We ran RPBE//r2SCAN+rVV10 on the reaction OctSH → C8H17S* + H* (by S-H scission; OctSH = 1-octanethiol) on bare Mo(110) surface (1.54 nm² supercell) (remark: not checked against measurements) and found that its energy of the adsorbed products relative to the separated reactants is -1.89 eV.
We ran ωB97M-V//ωB97X-D3(BJ) on the gas-phase dissociative electron attachment e⁻ + SnMe2(CF3) → SnMe(CF3)⁻ + CH3 (remark: not checked against measurements) and found that its thermodynamic energy threshold E_thr at 0 K is 0.15 eV.
We ran ωB97M-V//ωB97X-D3(BJ) on the gas-phase DI channel e⁻ + CFClBr → 2e⁻ + CClBr⁺ + F (remark: not checked against measurements) and found that its thermodynamic energy threshold E_thr at 0 K is 13.17 eV.
When a shorted metal-ferroelectric-metal structure of Pca2_1 ZrO₂(001) with C-terminated TaC(111) as top and bottom electrodes (tFE = 8 cation layers, B1-TaC strained to the FE lattice, abrupt monodomain model, P vs. cubic fluorite) is calculated with TASK on r2SCAN+rVV10 geometries (remark: the same calculation in r2SCAN+rVV10 missed its lab check; an electrode reconstructed; includes any change in the interface's bonding), the change in electron Schottky barrier height on polarization reversal (P away from minus toward the electrode) is -0.03 eV.
We ran rev-vdW-DF2 on Ir(acac)(CO)2 adsorbed on Si-terminated IrSi(011) (axes b < a < c) precovered with 6.4 Cl per nm² (1.57 nm² cell, acac: acetylacetonate) (remark: this method missed its lab check on clean surfaces; the surface itself rearranges; the layer rearranges into a higher form than its reference, and a lower one may exist) and found that its adsorption energy, with more negative values meaning stronger binding is -1.24 eV and its ΔE_ads relative to the clean surface (positive = weaker adsorption) is 1.52 eV.
When a Ga atom (bonded to 4 O; 3.34 Å from the defect) at an O vacancy holding one H (charge -1; as H on metal; the missing O was bonded to 2 In and 1 Zn; nearest metals In at 1.9 Å, In at 2.0 Å, In at 2.6 Å, Ga at 3.2 Å and Ga at 3.3 Å) in a-InGaZnO₄ obtained at a quenching rate of 270 K ps⁻¹ is calculated with LAK on r2SCAN geometries (remark: such values missed their lab check; a learned potential made the glass; metals trap two of the electrons, and in HSE06 such forms are almost never as stable as charge +1; includes a lasting rearrangement of the glass), the C_Q(⁷¹Ga) is 21.6 MHz.
We ran r²SCAN on W on Al's site in zinc-blende AlP (space group F-43m) (charge +1, 2 unpaired electrons) and found that its W off-centering distance d_off is 0.00 Å.
We ran DFT-LDA on zinc blende Zn0.67Mg0.33O with uncompensated vacancies on 6.25% of the O sites (stress-free, one quasi-random Zn32Mg16O45 cell) (remark: not checked against measurements) and found that its unit-cell edge length a is 4.453 Å.
We ran GGA-PBEsol on a cluster of 3 Ti atoms on the clean β-Mo₂N(001) surface (lowest-energy structure found, unreacted with the surface) (remark: the same calculation in r2SCAN+rVV10 missed its lab check; rests on an intact structure that is metastable against reacting with the surface) and found that its energy to remove one atom from the cluster as an isolated adatom is 0.66 eV.
We ran ωB97X-D3(BJ) on the protolytic elimination of HCl from PtCl₂(CO)₂ + HI to form PtClI(CO)₂ in the gas phase and found that its S(TS) − S(separated reactants) at 298 K and 1 bar on the singlet spin surface is -139.7 J/(mol K) and its ZPE(TS) − ΣZPE(isolated reactants) for the singlet path is -3.2 kJ mol⁻¹.
When Fe adatom on porous free-standing graphene lacking one six-atom ring, the 6 dangling-bond edge atoms each capped by one H is calculated with RPBE on r2SCAN+rVV10 geometries (remark: the same calculation in r2SCAN+rVV10 missed its lab check), the depth of the deepest binding site below the free-atom energy (positive if bound) is 0.44 eV and the ΔE_min (ref. adatom on pristine sheet) is -0.46 eV.
We ran r2SCAN+rVV10 on single Pt atom on free-standing monolayer 1H-MoS₂ with a V_MoS3 vacancy complex (one Mo and three neighbouring S, cut from the upper face) (landing site when arriving from above, periodic 77-atom sheet) and found that its highest occupied level relative to vacuum on the atom side is -5.74 eV and its lowest unoccupied molecular orbital (LUMO) energy with respect to the vacuum on the atom's side of the sheet is -5.10 eV.